Computed values

With LDA (VWN), we obtain for LiBi (P4/mmm) a density of states within about 0.2 eV of the Fermi level of 0.338 states/eV per atom and a mean Fermi velocity of 12.51 10⁵ m/s.
Calculations on hexagonal MnPtGa (P63/mmc) with LDA yield a density of states within about 0.2 eV of the Fermi level of 0.663 states/eV per atom, a spin polarisation near the Fermi level of -33.95 % and a largest spin moment on one atom of 3.360 μB.